Calculated properties

amorphous HfO2 surface with an OH density of 6.7 nm⁻², reaction Hf(NEtMe)4 → HfC12H32N4(H)* (in which the surface's O-H bond parts, with what it took from the surface in brackets; Hf(NEtMe)4 = tetrakis(ethylmethylamido)hafnium) at a full inhibitor layer of acetylacetone (enol) (bound by Hacac + OH* → C5H7O2* + H2O; 3.3 per nm²), less one molecule per cell,, 1.19 nm² supercell | ωB97M-V//r²SCAN+rVV10 (remark: not checked against measurements; one patch of a glass that a learned potential made) | TS energy relative to separated reactants: 0.02 eV | change in transition-state energy due to the inhibitor (inhibited − uninhibited, most favorable site on each): 1.67 eV
α-Al2O3 [R-3c], Os on Al's site, net spin 1 μB at charge 0 and 0 μB at charge -1 | DFT-r2SCAN | mass-weighted structural difference ΔQ = (Σ mi ΔR_i²)^½ between charge states 0 and -1: 1.29 amu^½ Å | largest shift in atomic position between the relaxed 0 and -1 charge states: 0.08 angstrom
reaction intermediate of YCl3 + BH3 → YHCl2 + BH2Cl (ligand exchange, gas phase), on the singlet surface, new bonds made with the old ones still present | r²SCAN-D4//ωB97X-D3(BJ) (remark: not checked against measurements) | H_rel (298 K, separated reactants as zero): -126.4 kJ mol⁻¹
wurtzite AlN [P63mc], O on N's site next to interstitial H, charge +1, spin 1/2, about Cs symmetry, nucleus: Al with 4 N at 1.88 to 1.90 Å, 3.96 Å from the atom with the most spin, mean of 2 alike | DFT-HSE06 (remark: this charge is never the stable one; the sign means little, as η is near 1) | ²⁷Al quadrupolar coupling constant: 2.00 MHz | electric field gradient asymmetry parameter: 0.91
amorphous InGaZnO_x (In/Ga/Zn molar ratio 4/2/3), Zn atom (bonded to 4 O; 3.79 Å from the defect) at interstitial H (charge -1; as H on metal; nearest metals Zn at 1.6 Å, In at 2.1 Å, In at 2.9 Å, In at 3.0 Å and In at 3.1 Å) | HSE06 on r²SCAN geometries (remark: such values missed their lab check; a learned potential made the glass; usually not the lowest form at this charge) | ⁶⁷Zn quadrupole coupling C_Q (eQV_zz/h): -20.5 MHz
gas-phase reaction Si(iPr)4 → Si(iPr)3 + iPr | PBE0-D3(BJ) | BDE at 298 K: 322.1 kJ mol⁻¹ | reaction entropy at 298 K and 1 bar: 228 J/(mol K)
the first transition state in the aqueous cleavage of the Ge-Ge bond of Ge(GeH3)(OH)2-GeH3 (a cluster model of germanium) by HF with acetic acid, 3 further explicit waters, etchant at 1 mol/L, its parts already together, associative path; at this point: Ge-F forms and 2 H transfers | ωB97M-V/SMD//B3LYP-D4 | Wiberg index of the scissile Ge–Ge bond to the leaving group: 0.94 | IAO atomic charge at the Ge centre: 0.88 e | IAO charge q(Ge) of the leaving atom: 0.29 e | WBI of the forming Ge–F bond: 0.06
gaseous CrI2, name: chromium diiodide | ωB97X-D3(BJ) | Cr–I interatomic distance (central atom to ligand): 2.504 angstrom | I–Cr–I valence angle: 146 degrees
α-cristobalite SiO2(101) surface with 4.9 single silanols/nm², etch step (*CH2)2(*O)SiF + HCl(g) → (*CH2)2SiClF + *OH (HCl breaking the Si-O back bond; CH2 in place of two of the site's O neighbours), 1.63 nm² surface cell | rev-vdW-DF2//r²SCAN+rVV10 (remark: not checked against measurements) | energy of adsorption before reaction (negative = favourable): -0.49 eV | relative energy of the product (separated reactants = 0): 0.45 eV
reaction SiCl2N(C(CH3)(NCH3))(CH3)* → SiClN(C(CH3)(NCH3))(CH3)* + Cl* on Sc/Si-terminated ScSi(010) (axes c < a < b) | harmonic transition-state theory on r²SCAN+rVV10//rev-vdW-DF2 (remark: the same calculation in rev-vdW-DF2 missed its lab check on barriers) | log10 k_fwd (s⁻¹) at 200 °C: 10.5 | log10 k_fwd (s⁻¹) at 300 °C: 10.8 | log10 k_fwd (s⁻¹) at 400 °C: 11.0
gas-phase ion-pair formation e⁻ + TeMe(SiH3) → Te(SiH3)⁻ + CH3⁺ + e⁻ | r²SCAN-D4//ωB97X-D3(BJ) (remark: not checked against measurements) | reaction threshold energy from thermochemistry at 0 K: 9.80 eV
interstitial H near the interface of amorphous SiO2 on amorphous InGaZnO4, 5.7 Å into the amorphous SiO2 from interface 1, bonded to 1 O at charge +1, bonded to 1 Si at charge -1, Fermi level at the VBM of amorphous InGaZnO4, against H2 molecules | DFT-r2SCAN (remark: one site in one model; its depth differs with its charge; not checked against measurements) | E_form(q = +1): -1.47 eV
bare Mo(110) slab, reaction PhPO3H2 → C6H6O3P* + H* (by C-H scission; PhPO3H2 = phenylphosphonic acid), 1.12 nm² supercell | rev-vdW-DF2//r²SCAN+rVV10 (remark: r2SCAN+rVV10 missed its lab check on barriers) | surface reaction barrier starting from the adsorbed state: 0.87 eV | TS energy relative to separated reactants: -2.92 eV
Ru [P63/mmc], free-standing 1.41 nm thick (10-10) film, 12 atomic layers, both faces Ru-terminated and cut 0.78 Å above the next layer, 300 K, current along [0001] | PBEsol on rescaled r²SCAN geometries (remark: not checked against measurements; functionals differ widely on its moments) | G_ball/W (ΔEF = -0.2 eV): 18.5 G₀/nm | G_ball/W (ΔEF = -0.1 eV): 19.9 G₀/nm | G_ball/W (ΔEF = +0.1 eV): 21.0 G₀/nm | G_ball/W (ΔEF = +0.2 eV): 22.3 G₀/nm
dissociation of an isolated FeH2(CO)2 molecule into FeH(CO)2 and H⁻ upon capture of a free electron | CCSD(T)//ωB97X-D3(BJ) (remark: not checked against measurements; some of this molecule's thresholds have a large triples correction; a ground state's spin is unsure) | reaction threshold energy from thermochemistry at 0 K: 1.92 eV
substrate-free SnO2 film (tetragonal rutile, P42/mnm) with (001) orientation and 7 layers of cations, nothing adsorbed on either face | one-shot HSE06 on r²SCAN+rVV10 orbitals and geometries (remark: not checked against measurements; a one-shot gap may be too wide; the k-mesh can miss a band edge) | EA (average of both surfaces): 5.29 eV | computed band gap (counting any surface states): 2.27 eV
Ir(111) (clean surface), C atom (in C3H9Si; bonded to 3 H and Si; one of 3 alike) of the adsorbed product of the step SiHMe3 → SiMe3* + H*, surface coverage 0.98 nm⁻² | PBEsol ΔSCF on r²SCAN+rVV10 geometries (remark: its lab check passed, but had no case like this; the product may have lower forms) | C 1s BE (vs. EF, one-point calibration to experiment): 282.89 eV
the gas-phase reaction BHF2 → BF2 + H | optB88-vdW//PBE0-D3(BJ) (remark: not checked against measurements) | ΔH_rxn at 298 K: 442.2 kJ mol⁻¹
diffusion of the Al self-interstitial along the Σ3 (112)[1-10] symmetric tilt grain boundary in L12 Al3Sc | RPBE (remark: not checked against measurements) | migration energy along [1-10]: 0.51 eV | migration energy along [11-1]: 0.82 eV | minimum migration barrier over directions, relative to the bulk value: 0.46 eV | migration barrier in the easiest direction minus the bulk's, plus the segregation energy: -1.46 eV
cluster of 4 Au atoms on Cu(111), most stable three-dimensional or standing geometry | r²SCAN+rVV10 | shortest Au-Au internuclear distance in the cluster: 2.66 angstrom | distance to the nearest surface Cu atom: 2.48 angstrom | net atomic charge summed over the cluster, Bader method: -0.88 e | cluster-projected net spin moment, Hirshfeld scheme: 0.0 μ_B | adhesion energy of the cluster to the support, without cluster relaxation energy (positive = attractive): 8.13 eV
gas-phase reaction Rh(C5Me5)(cod) → Rh(C5Me5) + cod, cod: 1,5-cyclooctadiene | a collision-limit estimate on PBE0-D3(BJ) (remark: not checked against measurements) | log10 k∞ (s⁻¹), upper bound, 200 °C: -20.0 | log10 k∞ (s⁻¹), upper bound, 300 °C: -12.9 | log10 k∞ (s⁻¹), upper bound, 400 °C: -7.8
V_O with 2 added F near the a-Al2O3/a-InGaZnO4 interface, 1.6 angstroms inside the InGaZnO4 (amorphous) from interface 2 | DFT-r2SCAN (remark: one site in one model; includes a wider rearrangement of the stack; a lower structure may be missing; not checked against measurements) | F binding energy, positive when bound, referenced to 2 separate F_i 6.3 Å into a-InGaZnO4, EF at the VBM of a-InGaZnO4: -0.33 eV | binding energy of 2 F atoms relative to separate interstitials 6.3 Å into amorphous InGaZnO4 (positive if bound), Fermi level in the middle of the amorphous InGaZnO4 band gap: 1.22 eV | binding energy of 2 F atoms relative to separate interstitials 6.3 Å into amorphous InGaZnO4 (positive if bound), Fermi level at the amorphous InGaZnO4 conduction-band edge: 1.22 eV
hydroxylated bixbyite In2O3 (111) surface, bridging OH density 3.4 nm⁻², following replacement of 3.4 OH nm⁻² by Cl, 1.78 nm² surface cell | r²SCAN+rVV10 | back-bond scission count per cell: 0.0
CCC adsorbed on the Co/Si termination of CoSi(100) | rev-vdW-DF2 | closest C(ads)–Si(surf) contact: 1.81 angstrom | closest C(ads)–Co(surf) contact: 1.97 angstrom | largest C-C bond length inside the adsorbate: 1.41 angstrom